First-principles data

## yttrium hafnium cobalt arsenide (YHfCoAs2) [P63mc, No. 186], (11-20) surface plane, 8.0 Å thick film
hybrid DFT (HSE06) results
electron affinity: 3.6 eV